First-principles data

Within r²SCAN+D3(BJ), At3BrN4Ti4 [#42] is found to have a lowest ω_opt(Γ) (< 0 if imaginary) of 42.39 cm⁻¹.
Within DFT-r2SCAN, InLuScZn [#139] (-1.5% equibiaxial strain in (110)) is found to have a lowest ω_opt(Γ) (< 0 if imaginary) of 69.37 cm⁻¹.
Within HSE12s, B4Mo3 [#71] is found to have a lowest ω_opt(Γ) (< 0 if imaginary) of 52.47 cm⁻¹.
Within DFT-PBEsol, 8H-SZn (pressurized to 3 GPa) is found to have a lowest ω_opt(Γ) (< 0 if imaginary) of 32.51 cm⁻¹, a directionally averaged lattice thermal conductivity κ_L at 300 K of 30.91 W/m-K, a κ_ph(300 K) perpendicular to the c axis of 32.47 W/m-K, a c-axis lattice thermal conductivity at 300 K of 27.77 W/m-K and an isotopically pure lattice thermal conductivity κ_pure at 300 K, averaged over x, y and z of 35.36 W/m-K. When SZn (F-43m) at ambient pressure is measured, the thermal conductivity is 27 W/(m K) (m-SZn grade). When SZn (cubic, F-43m) at ambient pressure is measured, the thermal conductivity is 0.27 W/(cm K) (300 K). When SZn (wurtzite, P63mc) at ambient pressure is measured, the thermal conductivity is 27 W/(m K) (in the basal plane).
Within DFT-HSE06, CuGeF6 [P-1] (-1% biaxial strain in the (001) plane) is found to have a lowest ω_opt(Γ) (< 0 if imaginary) of 95.16 cm⁻¹.
AlMn2Mo [#225] (-4.5% biaxial strain in (001), no Poisson relaxation) was studied in MACE-MPA-0 (machine-learned potential), where its lowest ω_opt(Γ) (< 0 if imaginary) equals 227.1 cm⁻¹.
Within DFT-HSE06, Zr2V3Cr [R-3m] is found to have a lowest ω_opt(Γ) (< 0 if imaginary) of 164.7 cm⁻¹.
Within MACE-MPA-0 (machine-learned potential), CdMgS4Zn2 [#38] is found to have a lowest ω_opt(Γ) (< 0 if imaginary) of 54.61 cm⁻¹.
Within DFT-PBEsol, Ag2CdGeSe2Te2 [#5] is found to have a lowest ω_opt(Γ) (< 0 if imaginary) of 27.38 cm⁻¹.
AgCuY2 [#123] was studied in DFT-HSE06, where its lowest ω_opt(Γ) (< 0 if imaginary) equals 43.26 cm⁻¹.
AlB2 [#191] (uniaxially strained by +2.4% along [11-20]) was studied in SG4, where its lowest ω_opt(Γ) (< 0 if imaginary) equals 280.2 cm⁻¹.
As4Cs3H4Rb [#1] (pressurized to 3 GPa) was studied in DFT-r2SCAN, where its lowest ω_opt(Γ) (< 0 if imaginary) equals 45.23 cm⁻¹.
Al2InN4Sc [#166] (pressurized to 5 GPa) was studied in DFT-PBEsol, where its lowest ω_opt(Γ) (< 0 if imaginary) equals 121.1 cm⁻¹ and its κ_ph(300 K) perpendicular to the c axis equals 17.10 W/m-K.
Within DFT-PBEsol, Al7AsSb6 [#160] is found to have a lowest ω_opt(Γ) (< 0 if imaginary) of 29.73 cm⁻¹, a directionally averaged lattice thermal conductivity κ_L at 300 K of 25.16 W/m-K, a κ_ph(300 K) perpendicular to the c axis of 26.84 W/m-K, a c-axis lattice thermal conductivity at 300 K of 21.80 W/m-K and an isotopically pure lattice thermal conductivity κ_pure at 300 K, averaged over x, y and z of 25.55 W/m-K.
In3N7Sc3Y [#160] was studied in PET-OMAD-S (machine-learned potential), where its lowest ω_opt(Γ) (< 0 if imaginary) equals 60.85 cm⁻¹, its directionally averaged lattice thermal conductivity κ_L at 300 K equals 6.903 W/m-K, its κ_ph(300 K) perpendicular to the c axis equals 7.753 W/m-K, its c-axis lattice thermal conductivity at 300 K equals 5.203 W/m-K and its isotopically pure lattice thermal conductivity κ_pure at 300 K, averaged over x, y and z equals 6.908 W/m-K.
Within DFT-HSE06, beta-BaF6Zr (+3% biaxial strain in (001), no Poisson relaxation) is found to have a lowest ω_opt(Γ) (< 0 if imaginary) of 47.15 cm⁻¹.
Ni2YZr2 [#139] was studied in DFT-PBEsol, where its lowest ω_opt(Γ) (< 0 if imaginary) equals 108.0 cm⁻¹.
Within DFT-PBEsol, AsCa2Ni3 [#166] is found to have a lowest ω_opt(Γ) (< 0 if imaginary) of 112.1 cm⁻¹.
La3O2S [#164] was studied in MACE-MPA-0 (machine-learned potential), where its lowest ω_opt(Γ) (< 0 if imaginary) equals 80.46 cm⁻¹.
Ru6Sn3TaZr2 [#65] was studied in DFT-r2SCAN, where its lowest ω_opt(Γ) (< 0 if imaginary) equals 64.87 cm⁻¹.
In2SSnTe2 [#156] was studied in DFT-r2SCAN, where its lowest ω_opt(Γ) (< 0 if imaginary) equals 40.67 cm⁻¹.
Pb4SSe4Zn [#44] was studied in DFT-r2SCAN, where its lowest ω_opt(Γ) (< 0 if imaginary) equals -111.5 cm⁻¹.
Hg4MgS5 [#119] was studied in DFT-r2SCAN, where its lowest ω_opt(Γ) (< 0 if imaginary) equals 18.29 cm⁻¹, its directionally averaged lattice thermal conductivity κ_L at 300 K equals 1.057 W/m-K, its κ_ph(300 K) perpendicular to the c axis equals 1.264 W/m-K and its isotopically pure lattice thermal conductivity κ_pure at 300 K, averaged over x, y and z equals 1.068 W/m-K.
AlNbO4 [#216] (pressurized to 6 GPa) was studied in DFT-r2SCAN, where its lowest ω_opt(Γ) (< 0 if imaginary) equals -132.9 cm⁻¹, its ⟨ε_∞⟩ equals 2.226, its directionally averaged long-wavelength refractive index equals 1.492 and its optical birefringence (extraordinary minus ordinary) equals 0.000.
NiSi2 [Fm-3m] was studied in optPBE-vdW, where its lowest ω_opt(Γ) (< 0 if imaginary) equals 284.8 cm⁻¹.
Ba2LuO6P [#225] was studied in DFT-PBEsol, where its lowest ω_opt(Γ) (< 0 if imaginary) equals 136.2 cm⁻¹.
Within DFT-r2SCAN, C2MoZr [#160] is found to have a lowest ω_opt(Γ) (< 0 if imaginary) of 62.08 cm⁻¹.
BiSSbTe2 [#8] was studied in rVV10, where its lowest ω_opt(Γ) (< 0 if imaginary) equals 13.03 cm⁻¹.
Within DFT-PBEsol, As3GePSiZn2 [#1] is found to have a lowest ω_opt(Γ) (< 0 if imaginary) of 74.14 cm⁻¹.
Au2Pt [#12] (uniaxially strained by +2.4% along [100]) was studied in DFT-r2SCAN, where its lowest ω_opt(Γ) (< 0 if imaginary) equals 71.02 cm⁻¹.
Within DFT-PBEsol, CuAu-type CuInS2 is found to have a lowest ω_opt(Γ) (< 0 if imaginary) of 65.38 cm⁻¹, a directionally averaged lattice thermal conductivity κ_L at 300 K of 12.91 W/m-K, a κ_ph(300 K) perpendicular to the c axis of 14.13 W/m-K, a c-axis lattice thermal conductivity at 300 K of 10.48 W/m-K and an isotopically pure lattice thermal conductivity κ_pure at 300 K, averaged over x, y and z of 13.01 W/m-K. Measurements on CuInS2 (chalcopyrite, I-42d) find a thermal conductivity of 0.037 W/(cm K).
Cs3Li2P2Rb [#6] was studied in DFT-r2SCAN, where its lowest ω_opt(Γ) (< 0 if imaginary) equals 37.05 cm⁻¹.